Relaxed structures from a DFT study of the C vacancy at the Si core of the basal 90° Shockley partial in SiC (P63mc)

They can include metastable forms and reference structures, such as a clean host or a free molecule. Learned potentials proposed many of the starting structures, and made any amorphous part.

The defect in the perfect supercell (C447Si448, charge -2), relaxed in r2SCAN:
895
Lattice="18.6574 -20.1532 -1.5388 18.6574 20.1532 1.5388 0 0 12.3107" pbc="T T T"
Si 17.789 -17.628 -0.017
C 17.765 -15.718 -0.017
Si 15.997 -15.116 -0.014
Si 21.329 -15.111 -0.001
C 15.99 -13.221 -0.01
C 21.327 -13.215 -0.005
Si 14.217 -12.597 -0.007
Si 19.547 -12.595 -0.008
Si 24.876 -12.593 -0.001
C 14.213 -10.699 -0.004
C 19.546 -10.696 -0.006
C 24.877 -10.696 -0.002
Si 10.66 -10.078 0
Si 15.992 -10.078 -0.004
Si 21.323 -10.076 -0.004
Si 26.653 -10.076 -0.001
C 10.659 -8.188 0.002
C 15.991 -8.187 -0.002
C 21.322 -8.185 -0.003
C 26.653 -8.187 -0.001
Si 7.101 -7.553 0.007
Si 12.435 -7.558 0.001
Si 17.768 -7.558 -0.002
Si 23.099 -7.556 -0.002
Si 28.431 -7.557 -0.001
C 7.099 -5.659 0.01
C 12.435 -5.663 0.003
C 17.767 -5.662 -0.001
C 23.099 -5.661 -0.002
C 28.43 -5.663 -0.002
Si 5.315 -5.028 0.018
Si 10.656 -5.038 0.005
Si 15.99 -5.04 0
Si 21.322 -5.039 -0.002
Si 26.655 -5.038 -0.003
Si 31.987 -5.038 -0.001
C 15.99 -3.151 0.002
C 31.981 -3.152 -0.006
C 5.31 -3.14 0.023
C 10.657 -3.15 0.007
C 21.322 -3.15 -0.002
C 26.653 -3.15 -0.004
Si 8.876 -2.518 0.011
Si 14.212 -2.52 0.004
Si 19.545 -2.52 0
Si 24.878 -2.519 -0.003
Si 30.211 -2.519 -0.006
C 8.883 -0.623 0.01
C 14.215 -0.626 0.004
C 19.546 -0.625 0.001
C 24.877 -0.625 -0.003
C 30.202 -0.625 -0.011
Si 5.284 0.005 0.043
Si 10.656 -0.001 0.007
Si 15.991 -0.003 0.003
Si 21.324 -0.002 -0.001
Si 3.512 -2.499 0.05
C 3.488 -0.606 0.077
Si 37.222 0.074 0.113
C 18.7 -18.282 1.459
Si 20.432 -17.626 1.521
C 15.107 -15.743 1.522
C 20.445 -15.717 1.537
Si 18.663 -15.121 1.524
C 13.328 -13.228 1.531
C 18.659 -13.221 1.53
C 23.993 -13.216 1.541
Si 16.884 -12.599 1.529
Si 22.212 -12.593 1.536
C 11.549 -10.702 1.538
C 16.88 -10.699 1.534
C 22.212 -10.695 1.536
Si 13.327 -10.079 1.536
Si 18.657 -10.079 1.534
Si 23.988 -10.076 1.537
C 7.993 -8.189 1.543
C 13.325 -8.189 1.539
C 18.656 -8.187 1.536
C 23.988 -8.186 1.537
C 29.318 -8.19 1.538
Si 9.769 -7.557 1.542
Si 15.102 -7.559 1.538
Si 20.433 -7.557 1.536
Si 25.765 -7.556 1.537
C 9.769 -5.663 1.544
C 15.101 -5.663 1.539
C 20.433 -5.661 1.537
C 25.765 -5.662 1.536
C 31.094 -5.666 1.538
Si 7.989 -5.036 1.548
Si 13.323 -5.04 1.541
Si 18.656 -5.04 1.538
Si 23.989 -5.039 1.536
Si 29.322 -5.038 1.536
C 13.324 -3.151 1.543
C 18.656 -3.15 1.539
C 29.318 -3.151 1.534
C 23.988 -3.15 1.536
Si 11.545 -2.52 1.545
Si 16.879 -2.52 1.54
Si 22.212 -2.519 1.537
Si 27.545 -2.519 1.534
Si 32.88 -2.519 1.534
C 11.549 -0.625 1.545
C 16.88 -0.626 1.541
C 22.212 -0.625 1.538
C 27.542 -0.625 1.533
C 32.861 -0.626 1.522
Si 7.99 0.001 1.549
Si 13.324 -0.002 1.543
Si 18.657 -0.002 1.54
Si 23.99 -0.001 1.536
Si 29.325 -0.003 1.531
Si 34.664 -0.022 1.528
C 7.999 1.891 1.545
C 13.327 1.886 1.543
C 18.658 1.886 1.54
C 23.989 1.887 1.536
C 29.321 1.887 1.529
C 34.658 1.884 1.515
C 2.709 1.969 1.536
Si 4.455 2.546 1.542
Si 9.771 2.519 1.544
Si 15.102 2.517 1.542
Si 20.435 2.517 1.539
Si 25.769 2.518 1.534
Si 31.105 2.514 1.526
C 4.463 4.442 1.54
C 9.776 4.414 1.542
C 15.104 4.411 1.541
C 20.435 4.411 1.539
C 25.766 4.413 1.535
C 31.098 4.412 1.527
Si 7.996 5.038 1.541
Si 13.326 5.036 1.542
Si 18.658 5.036 1.541
Si 23.99 5.037 1.537
Si 29.324 5.035 1.531
C 7.998 6.929 1.539
C 13.326 6.923 1.541
C 18.657 6.922 1.542
C 23.989 6.924 1.54
C 29.319 6.925 1.534
Si 11.549 7.556 1.54
Si 16.88 7.555 1.542
Si 22.212 7.557 1.541
Si 27.544 7.556 1.537
C 11.549 9.45 1.54
C 16.88 9.446 1.542
C 22.211 9.449 1.544
C 27.541 9.452 1.54
Si 13.326 10.074 1.541
Si 18.657 10.075 1.544
Si 23.986 10.078 1.544
C 13.325 11.96 1.54
C 18.656 11.957 1.547
C 23.985 11.964 1.547
Si 15.103 12.594 1.542
C 15.1 14.481 1.54
Si 16.873 17.646 1.539
C 7.992 -3.149 1.55
Si 6.208 -2.514 1.557
C 6.223 -0.62 1.556
Si 20.429 12.602 1.552
C 20.427 14.492 1.558
Si 18.649 15.13 1.565
C 18.639 17.005 1.574
Si 2.601 0.077 1.692
Si 0.325 -0.178 2.512
Si 17.814 -17.692 3
C 35.591 -0.664 2.999
C 17.779 -15.759 3.055
Si 16.008 -15.133 3.059
Si 21.324 -15.114 3.072
C 15.996 -13.233 3.067
C 21.327 -13.219 3.075
Si 14.221 -12.603 3.069
Si 19.547 -12.598 3.069
Si 24.877 -12.592 3.078
C 14.216 -10.703 3.074
C 19.547 -10.698 3.073
C 24.878 -10.696 3.077
Si 10.661 -10.079 3.077
Si 15.993 -10.08 3.073
Si 21.323 -10.077 3.074
Si 26.654 -10.076 3.077
C 10.659 -8.19 3.08
C 15.991 -8.188 3.076
C 21.322 -8.186 3.075
C 26.654 -8.187 3.076
Si 7.103 -7.556 3.084
Si 12.436 -7.559 3.078
Si 17.768 -7.558 3.075
Si 23.099 -7.557 3.076
Si 28.431 -7.557 3.077
C 7.106 -5.665 3.087
C 12.436 -5.663 3.08
C 17.767 -5.662 3.076
C 23.099 -5.661 3.075
C 28.43 -5.663 3.075
Si 5.324 -5.036 3.09
Si 10.657 -5.039 3.083
Si 15.99 -5.04 3.078
Si 21.322 -5.039 3.076
Si 26.655 -5.038 3.075
Si 31.988 -5.039 3.077
C 5.333 -3.153 3.096
C 10.659 -3.151 3.085
C 15.99 -3.151 3.079
C 26.653 -3.15 3.073
C 31.983 -3.155 3.073
C 21.322 -3.15 3.076
Si 3.55 -2.505 3.099
Si 8.878 -2.518 3.088
Si 14.212 -2.521 3.082
Si 19.545 -2.52 3.077
Si 24.878 -2.519 3.075
Si 30.213 -2.52 3.072
C 3.623 -0.623 3.132
C 8.886 -0.623 3.089
C 14.214 -0.626 3.082
C 19.546 -0.625 3.078
C 24.877 -0.625 3.074
C 30.208 -0.626 3.07
Si 5.348 0.004 3.103
Si 10.658 -0.001 3.085
Si 15.99 -0.003 3.08
Si 21.323 -0.002 3.077
Si 26.657 -0.002 3.072
Si 31.998 -0.008 3.063
C 5.344 1.899 3.084
C 10.663 1.888 3.083
C 15.992 1.886 3.08
C 21.323 1.886 3.077
C 26.655 1.887 3.072
C 31.99 1.885 3.062
Si 7.109 2.523 3.086
Si 12.437 2.517 3.082
Si 17.769 2.517 3.079
Si 23.102 2.518 3.075
Si 28.436 2.517 3.069
Si 33.781 2.506 3.052
C 7.115 4.42 3.082
C 12.439 4.412 3.081
C 17.769 4.41 3.08
C 23.101 4.412 3.076
C 28.432 4.413 3.07
Si 5.336 5.046 3.08
Si 10.661 5.037 3.081
Si 15.992 5.035 3.08
Si 21.324 5.036 3.078
Si 26.657 5.036 3.073
Si 31.993 5.031 3.066
C 10.662 6.926 3.079
C 15.992 6.921 3.08
C 21.323 6.923 3.08
C 26.654 6.925 3.076
Si 8.884 7.558 3.079
Si 14.214 7.555 3.08
Si 19.546 7.555 3.081
Si 24.878 7.557 3.079
Si 30.21 7.554 3.073
C 14.213 9.447 3.08
C 19.545 9.446 3.083
C 8.884 9.453 3.077
C 24.876 9.45 3.081
Si 10.661 10.076 3.078
Si 15.991 10.072 3.081
Si 21.321 10.076 3.083
Si 26.652 10.077 3.08
C 15.988 11.954 3.082
C 21.32 11.958 3.086
Si 12.439 12.595 3.078
Si 17.766 12.589 3.086
Si 23.094 12.6 3.087
C 17.761 14.47 3.092
C 23.092 14.489 3.093
Si 15.992 15.111 3.08
Si 21.305 15.13 3.103
C 15.986 16.985 3.073
C 21.303 17.005 3.118
Si 19.478 17.659 3.196
Si 34.725 -0.026 4.538
C 18.67 -18.28 4.58
Si 20.439 -17.646 4.6
C 15.11 -15.748 4.596
C 20.44 -15.741 4.61
Si 18.66 -15.132 4.594
C 13.33 -13.23 4.608
C 18.66 -13.231 4.605
C 23.99 -13.223 4.616
Si 16.884 -12.603 4.605
Si 22.212 -12.595 4.613
C 11.55 -10.703 4.615
C 16.881 -10.702 4.611
C 22.213 -10.697 4.614
Si 13.327 -10.081 4.613
Si 18.658 -10.079 4.611
Si 23.988 -10.076 4.615
C 7.994 -8.19 4.622
C 13.325 -8.19 4.616
C 18.656 -8.187 4.614
C 23.988 -8.186 4.615
C 29.318 -8.19 4.616
Si 9.77 -7.558 4.62
Si 15.102 -7.559 4.615
Si 20.433 -7.557 4.614
Si 25.765 -7.557 4.615
C 9.771 -5.664 4.622
C 15.101 -5.663 4.617
C 20.433 -5.661 4.615
C 25.764 -5.662 4.614
C 31.094 -5.666 4.616
Si 7.991 -5.038 4.625
Si 13.323 -5.04 4.619
Si 18.656 -5.04 4.615
Si 23.988 -5.039 4.614
Si 29.321 -5.039 4.614
C 7.997 -3.151 4.629
C 13.325 -3.151 4.621
C 18.656 -3.15 4.616
C 29.318 -3.152 4.611
C 23.988 -3.15 4.613
Si 6.215 -2.515 4.632
Si 11.545 -2.52 4.624
Si 16.879 -2.521 4.618
Si 22.212 -2.519 4.615
Si 27.546 -2.519 4.612
Si 32.884 -2.52 4.608
C 0.924 -0.664 4.555
C 6.241 -0.621 4.644
C 11.549 -0.625 4.625
C 16.88 -0.626 4.619
C 22.211 -0.625 4.615
C 27.543 -0.625 4.611
C 32.899 -0.628 4.591
Si 2.657 -0.021 4.621
Si 8.001 0 4.634
Si 13.324 -0.002 4.622
Si 18.657 -0.002 4.617
Si 23.99 -0.001 4.613
Si 29.326 -0.003 4.607
C 2.672 1.886 4.608
C 8.002 1.891 4.625
C 13.327 1.886 4.621
C 18.658 1.886 4.618
C 23.989 1.887 4.613
C 29.322 1.887 4.606
C 34.673 1.872 4.58
Si 4.438 2.516 4.616
Si 9.773 2.519 4.623
Si 15.103 2.517 4.62
Si 20.435 2.517 4.616
Si 25.768 2.518 4.611
Si 31.107 2.513 4.599
C 4.447 4.419 4.616
C 9.777 4.415 4.621
C 15.104 4.411 4.619
C 20.435 4.411 4.617
C 25.766 4.413 4.612
C 31.098 4.411 4.604
Si 7.997 5.038 4.62
Si 13.326 5.035 4.62
Si 18.658 5.035 4.619
Si 23.99 5.037 4.615
Si 29.325 5.034 4.608
C 7.998 6.929 4.618
C 13.326 6.922 4.619
C 18.658 6.921 4.62
C 23.989 6.924 4.617
C 29.32 6.925 4.612
Si 11.549 7.556 4.619
Si 16.88 7.554 4.62
Si 22.212 7.556 4.619
Si 27.544 7.556 4.615
C 11.549 9.45 4.617
C 16.879 9.444 4.62
C 22.21 9.448 4.622
C 27.541 9.451 4.618
Si 13.326 10.074 4.618
Si 18.656 10.072 4.623
Si 23.986 10.076 4.621
C 13.325 11.959 4.618
C 18.654 11.952 4.627
C 23.986 11.961 4.624
Si 15.104 12.592 4.621
Si 20.433 12.59 4.628
C 15.101 14.48 4.621
C 20.43 14.47 4.636
Si 18.643 15.077 4.648
Si 16.889 17.63 4.614
C 18.621 16.904 4.688
Si 17.783 -17.652 6.119
C 17.774 -15.746 6.135
Si 15.999 -15.126 6.136
Si 21.32 -15.12 6.15
C 15.994 -13.23 6.144
C 21.325 -13.224 6.15
Si 14.219 -12.601 6.147
Si 19.546 -12.598 6.144
C 19.547 -10.699 6.148
Si 15.993 -10.08 6.15
C 31.983 -3.153 6.149
Si 30.213 -2.519 6.148
C 30.216 -0.625 6.142
C 35.553 -0.634 6.122
Si 0.029 -0.026 6.076
Si 26.656 -0.001 6.148
Si 32.008 -0.006 6.128
C 26.655 1.888 6.149
C 31.995 1.885 6.134
Si 28.436 2.517 6.144
Si 33.786 2.502 6.119
C 28.431 4.413 6.147
Si 31.994 5.029 6.141
Si 24.876 -12.596 6.154
C 14.215 -10.702 6.152
C 24.877 -10.699 6.154
Si 10.661 -10.079 6.155
Si 21.323 -10.077 6.151
Si 26.653 -10.077 6.155
C 10.659 -8.189 6.158
C 15.991 -8.188 6.153
C 21.322 -8.186 6.153
C 26.653 -8.188 6.154
Si 7.104 -7.556 6.162
Si 12.436 -7.559 6.156
Si 17.767 -7.558 6.153
Si 23.099 -7.556 6.153
Si 28.431 -7.557 6.154
C 7.105 -5.663 6.164
C 12.436 -5.663 6.158
C 17.767 -5.662 6.154
C 23.099 -5.661 6.153
C 28.429 -5.664 6.153
Si 5.324 -5.035 6.166
Si 10.657 -5.039 6.161
Si 15.99 -5.04 6.156
Si 21.322 -5.039 6.153
Si 26.655 -5.039 6.152
Si 31.986 -5.039 6.154
C 10.659 -3.151 6.164
C 15.99 -3.151 6.157
C 26.653 -3.15 6.151
C 5.329 -3.15 6.171
C 21.322 -3.15 6.154
Si 3.543 -2.516 6.17
Si 8.879 -2.519 6.168
Si 14.212 -2.521 6.159
Si 19.545 -2.52 6.155
Si 24.878 -2.519 6.152
C 3.562 -0.623 6.183
C 8.89 -0.624 6.173
C 14.214 -0.626 6.161
C 19.546 -0.625 6.156
C 24.876 -0.625 6.151
Si 5.327 -0.002 6.173
Si 10.66 -0.002 6.166
Si 15.99 -0.003 6.159
Si 21.323 -0.002 6.154
C 5.333 1.891 6.161
C 10.663 1.888 6.162
C 15.992 1.886 6.158
C 21.323 1.886 6.155
Si 7.104 2.518 6.161
Si 12.437 2.517 6.16
Si 17.769 2.517 6.157
Si 23.102 2.518 6.153
C 7.11 4.416 6.158
C 12.44 4.412 6.159
C 17.769 4.41 6.157
C 23.101 4.412 6.154
Si 5.329 5.036 6.155
Si 10.661 5.036 6.159
Si 15.992 5.035 6.158
Si 21.324 5.036 6.156
Si 26.657 5.036 6.151
C 10.662 6.925 6.158
C 15.992 6.921 6.159
C 21.323 6.922 6.158
C 26.654 6.925 6.154
Si 8.884 7.557 6.157
Si 14.214 7.554 6.158
Si 19.546 7.554 6.159
Si 24.877 7.557 6.156
Si 30.211 7.554 6.15
C 14.212 9.445 6.158
C 19.546 9.445 6.162
C 24.876 9.45 6.16
C 8.885 9.453 6.155
Si 10.661 10.075 6.156
Si 15.989 10.069 6.159
Si 21.322 10.073 6.162
Si 26.652 10.076 6.158
C 15.986 11.95 6.161
C 21.322 11.956 6.166
Si 12.439 12.595 6.156
Si 17.763 12.58 6.172
Si 23.097 12.595 6.164
C 17.756 14.451 6.186
C 23.1 14.483 6.168
Si 15.993 15.108 6.161
Si 21.319 15.113 6.168
C 15.986 16.988 6.158
C 21.328 16.987 6.172
Si 19.543 17.632 6.161
C 18.656 -18.261 7.674
Si 20.431 -17.637 7.693
C 15.103 -15.738 7.674
C 20.434 -15.734 7.69
Si 18.656 -15.114 7.675
C 13.327 -13.227 7.686
C 18.659 -13.22 7.681
C 23.989 -13.223 7.692
Si 16.882 -12.598 7.684
Si 22.21 -12.595 7.689
C 11.549 -10.701 7.693
C 16.88 -10.699 7.688
C 22.212 -10.697 7.69
Si 13.326 -10.079 7.691
Si 18.657 -10.078 7.688
Si 23.988 -10.076 7.691
C 7.994 -8.189 7.7
C 13.325 -8.188 7.694
C 18.656 -8.187 7.691
C 23.988 -8.186 7.692
C 29.318 -8.19 7.694
Si 9.769 -7.557 7.698
Si 15.102 -7.559 7.692
Si 20.433 -7.557 7.691
Si 25.765 -7.557 7.692
C 9.769 -5.663 7.7
C 15.101 -5.663 7.694
C 20.433 -5.661 7.692
C 25.764 -5.662 7.691
C 31.093 -5.665 7.693
Si 7.989 -5.037 7.703
Si 13.323 -5.04 7.697
Si 18.656 -5.04 7.693
Si 23.988 -5.038 7.692
Si 29.32 -5.038 7.691
C 13.324 -3.151 7.699
C 18.656 -3.15 7.694
C 29.317 -3.151 7.687
C 7.991 -3.149 7.707
C 23.988 -3.15 7.691
Si 6.207 -2.516 7.712
Si 11.545 -2.52 7.702
Si 16.879 -2.521 7.696
Si 22.212 -2.519 7.692
Si 27.544 -2.519 7.688
Si 32.878 -2.52 7.686
C 0.882 -0.623 7.696
C 6.215 -0.622 7.719
C 11.549 -0.625 7.705
C 16.88 -0.626 7.697
C 22.211 -0.625 7.693
C 27.542 -0.625 7.685
C 32.879 -0.627 7.675
Si 2.656 -0.005 7.712
Si 7.988 -0.001 7.71
Si 13.324 -0.003 7.701
Si 18.657 -0.002 7.695
Si 23.99 -0.001 7.691
Si 29.325 -0.002 7.679
Si 34.668 -0.008 7.659
C 2.665 1.889 7.695
C 7.995 1.889 7.702
C 13.327 1.886 7.699
C 18.658 1.886 7.696
C 23.989 1.887 7.691
C 29.322 1.887 7.681
C 34.657 1.883 7.668
Si 4.437 2.516 7.698
Si 9.769 2.517 7.7
Si 15.103 2.517 7.698
Si 20.435 2.517 7.694
Si 25.769 2.518 7.688
Si 31.107 2.514 7.674
C 4.444 4.416 7.695
C 9.774 4.413 7.698
C 15.104 4.411 7.697
C 20.435 4.411 7.695
C 25.766 4.413 7.69
C 31.098 4.412 7.679
Si 7.994 5.036 7.697
Si 13.326 5.035 7.698
Si 18.658 5.035 7.696
Si 23.99 5.037 7.693
Si 29.324 5.035 7.685
C 7.997 6.927 7.695
C 13.327 6.923 7.697
C 18.658 6.921 7.698
C 23.989 6.924 7.695
C 29.32 6.925 7.689
Si 11.55 7.556 7.696
Si 16.88 7.554 7.698
Si 22.212 7.556 7.697
Si 27.544 7.556 7.692
C 11.549 9.45 7.695
C 16.88 9.445 7.699
C 22.211 9.448 7.701
C 27.541 9.451 7.696
Si 13.326 10.074 7.696
Si 18.658 10.071 7.702
Si 23.987 10.076 7.7
C 13.325 11.96 7.696
C 18.658 11.951 7.708
C 23.987 11.962 7.703
Si 15.103 12.593 7.699
Si 20.432 12.594 7.705
C 15.099 14.482 7.7
C 20.433 14.483 7.709
Si 18.653 15.111 7.707
C 18.658 16.99 7.714
Si 16.888 17.629 7.685
Si 17.766 -17.612 9.202
C 17.761 -15.714 9.205
Si 15.991 -15.112 9.215
Si 21.32 -15.112 9.231
C 15.988 -13.219 9.223
C 21.324 -13.219 9.227
Si 14.215 -12.596 9.226
Si 19.546 -12.594 9.224
Si 24.876 -12.593 9.23
C 14.213 -10.699 9.229
C 19.546 -10.696 9.226
C 24.878 -10.697 9.23
Si 10.66 -10.078 9.233
Si 15.991 -10.078 9.228
Si 21.323 -10.076 9.228
Si 26.653 -10.076 9.232
C 10.659 -8.188 9.236
C 15.99 -8.187 9.23
C 21.322 -8.185 9.23
C 26.653 -8.187 9.232
Si 7.102 -7.554 9.24
Si 12.435 -7.558 9.234
Si 17.768 -7.558 9.23
Si 23.099 -7.556 9.231
Si 28.431 -7.557 9.232
C 7.102 -5.661 9.242
C 12.435 -5.662 9.236
C 17.767 -5.662 9.232
C 23.099 -5.661 9.231
C 28.429 -5.663 9.23
Si 5.32 -5.033 9.247
Si 10.655 -5.038 9.239
Si 15.99 -5.04 9.233
Si 21.322 -5.039 9.231
Si 26.655 -5.038 9.23
Si 31.986 -5.038 9.231
C 15.991 -3.151 9.235
C 31.981 -3.153 9.225
C 10.656 -3.15 9.242
C 21.322 -3.15 9.231
C 26.653 -3.15 9.228
Si 8.873 -2.518 9.246
Si 14.212 -2.521 9.237
Si 19.545 -2.52 9.233
Si 24.878 -2.519 9.229
Si 30.209 -2.519 9.225
C 8.877 -0.624 9.25
C 14.215 -0.626 9.238
C 19.546 -0.625 9.234
C 24.877 -0.624 9.229
C 30.201 -0.625 9.217
C 35.531 -0.624 9.213
Si 10.653 -0.002 9.243
Si 15.991 -0.003 9.236
Si 21.323 -0.002 9.232
Si 26.657 -0.001 9.226
Si 31.983 -0.003 9.21
C 5.327 1.891 9.241
C 10.661 1.887 9.239
C 15.992 1.886 9.236
C 21.324 1.886 9.232
C 26.656 1.887 9.226
C 31.985 1.888 9.213
Si 7.1 2.517 9.24
Si 12.436 2.517 9.237
Si 17.769 2.517 9.235
Si 23.102 2.518 9.231
Si 28.437 2.517 9.222
Si 33.768 2.515 9.208
C 7.108 4.415 9.236
C 12.439 4.411 9.236
C 17.769 4.41 9.235
C 23.101 4.412 9.232
C 28.432 4.413 9.224
Si 5.327 5.037 9.234
Si 10.66 5.036 9.236
Si 15.992 5.035 9.236
Si 21.324 5.036 9.234
Si 26.657 5.036 9.228
Si 31.988 5.034 9.219
C 10.662 6.925 9.235
C 15.992 6.922 9.237
C 21.323 6.922 9.236
C 26.654 6.925 9.231
Si 8.884 7.557 9.234
Si 14.215 7.555 9.236
Si 19.547 7.555 9.238
Si 24.878 7.557 9.234
Si 30.209 7.555 9.228
C 14.215 9.448 9.235
C 19.546 9.445 9.241
C 8.885 9.453 9.233
C 24.876 9.451 9.238
Si 10.661 10.076 9.234
Si 15.993 10.074 9.237
Si 21.322 10.076 9.24
Si 26.652 10.076 9.236
C 15.991 11.958 9.238
C 21.321 11.961 9.244
Si 12.439 12.595 9.234
Si 17.769 12.596 9.244
Si 23.096 12.599 9.242
C 23.096 14.49 9.245
Si 15.993 15.115 9.236
Si 21.316 15.12 9.248
C 15.992 17 9.231
Si 19.538 17.639 9.248
C 5.32 -3.147 9.252
Si 3.534 -2.511 9.262
C 3.533 -0.618 9.272
Si 5.31 0 9.258
Si 37.309 0 9.256
C 17.768 14.485 9.25
C 21.319 17.003 9.254
C 18.638 -18.185 10.72
C 32.85 -0.624 10.745
Si 34.632 0 10.743
C 34.645 1.895 10.744
Si 20.429 -17.618 10.776
C 15.105 -15.737 10.756
C 20.436 -15.717 10.768
Si 18.653 -15.113 10.757
C 13.326 -13.226 10.764
C 18.657 -13.216 10.761
C 23.992 -13.216 10.767
Si 16.881 -12.595 10.763
Si 22.211 -12.592 10.767
C 11.548 -10.701 10.771
C 16.879 -10.697 10.766
C 22.212 -10.694 10.767
Si 13.326 -10.078 10.769
Si 18.657 -10.078 10.767
Si 23.988 -10.075 10.769
C 7.993 -8.188 10.778
C 13.325 -8.187 10.772
C 18.656 -8.186 10.769
C 23.988 -8.185 10.77
C 29.318 -8.189 10.771
Si 9.768 -7.556 10.775
Si 15.102 -7.558 10.77
Si 20.433 -7.557 10.769
Si 25.765 -7.556 10.77
C 9.767 -5.661 10.778
C 15.101 -5.662 10.772
C 20.433 -5.661 10.77
C 25.765 -5.661 10.769
C 31.094 -5.665 10.77
Si 7.986 -5.034 10.782
Si 13.323 -5.04 10.774
Si 18.656 -5.04 10.771
Si 23.989 -5.038 10.769
Si 29.321 -5.038 10.769
C 13.324 -3.151 10.776
C 18.656 -3.15 10.772
C 29.317 -3.151 10.765
C 7.985 -3.147 10.786
C 23.988 -3.15 10.769
Si 6.197 -2.513 10.796
Si 11.544 -2.52 10.779
Si 16.879 -2.521 10.774
Si 22.212 -2.519 10.77
Si 27.544 -2.519 10.767
Si 32.872 -2.517 10.763
C 0.857 -0.607 10.846
C 6.194 -0.619 10.803
C 11.549 -0.625 10.78
C 16.881 -0.626 10.774
C 22.212 -0.625 10.77
C 27.541 -0.625 10.764
Si 2.629 0.005 10.829
Si 7.976 -0.001 10.79
Si 13.324 -0.002 10.777
Si 18.657 -0.002 10.773
Si 23.99 -0.001 10.768
Si 29.322 -0.003 10.76
C 2.66 1.898 10.778
C 7.995 1.889 10.778
C 13.327 1.886 10.776
C 18.658 1.886 10.773
C 23.99 1.887 10.769
C 29.321 1.887 10.76
Si 4.434 2.52 10.781
Si 9.768 2.517 10.777
Si 15.102 2.517 10.775
Si 20.435 2.518 10.772
Si 25.769 2.518 10.766
Si 31.104 2.515 10.757
C 4.443 4.421 10.774
C 9.774 4.413 10.774
C 15.104 4.411 10.775
C 20.435 4.411 10.773
C 25.767 4.413 10.768
C 31.097 4.413 10.759
Si 7.995 5.037 10.774
Si 13.326 5.036 10.775
Si 18.658 5.035 10.774
Si 23.991 5.037 10.77
Si 29.324 5.035 10.763
C 7.997 6.928 10.772
C 13.327 6.923 10.774
C 18.657 6.922 10.776
C 23.989 6.924 10.773
C 29.319 6.926 10.767
Si 11.549 7.556 10.774
Si 16.881 7.555 10.775
Si 22.212 7.557 10.775
Si 27.544 7.557 10.77
C 16.881 9.447 10.776
C 22.211 9.45 10.778
C 11.55 9.45 10.773
C 27.541 9.452 10.774
Si 13.327 10.075 10.774
Si 18.658 10.076 10.778
Si 23.986 10.078 10.777
C 13.326 11.961 10.773
C 18.657 11.96 10.782
C 23.985 11.965 10.781
Si 15.104 12.596 10.775
Si 20.431 12.601 10.784
C 15.101 14.486 10.774
C 20.431 14.492 10.789
Si 18.653 15.124 10.791
C 18.655 17.01 10.798
Si 16.879 17.637 10.773
C 35.465 -0.625 12.259
Si 26.657 -0.002 12.305
Si 31.987 -0.004 12.296
C 5.333 1.896 12.318
C 10.662 1.888 12.315
C 15.992 1.886 12.313
C 21.324 1.886 12.31
C 26.655 1.887 12.304
C 31.986 1.888 12.295
Si 7.103 2.518 12.316
Si 12.436 2.517 12.314
Si 17.769 2.517 12.312
Si 23.102 2.518 12.308
Si 28.436 2.517 12.301
Si 33.773 2.513 12.295
C 7.112 4.417 12.312
C 12.439 4.412 12.313
C 17.769 4.41 12.313
C 23.101 4.412 12.309
C 28.432 4.413 12.303
Si 5.334 5.046 12.311
Si 10.66 5.036 12.313
Si 15.992 5.035 12.313
Si 21.324 5.036 12.311
Si 26.657 5.036 12.306
Si 31.99 5.034 12.299
C 10.662 6.925 12.312
C 15.992 6.922 12.314
C 21.323 6.923 12.313
C 26.654 6.925 12.309
Si 8.884 7.558 12.311
Si 14.215 7.556 12.313
Si 19.546 7.556 12.314
Si 24.878 7.557 12.312
Si 30.209 7.555 12.306
C 14.215 9.448 12.313
C 19.546 9.447 12.316
C 8.884 9.453 12.31
C 24.876 9.451 12.315
Si 10.661 10.076 12.311
Si 15.992 10.075 12.314
Si 21.321 10.079 12.318
Si 26.652 10.077 12.314
C 15.991 11.959 12.315
C 21.32 11.964 12.322
Si 12.439 12.596 12.311
Si 17.768 12.599 12.32
Si 23.094 12.602 12.321
C 17.765 14.487 12.326
C 23.092 14.494 12.325
Si 15.991 15.116 12.315
Si 21.31 15.128 12.333
C 15.984 16.998 12.307
C 21.308 17.012 12.342
Si 19.524 17.654 12.363
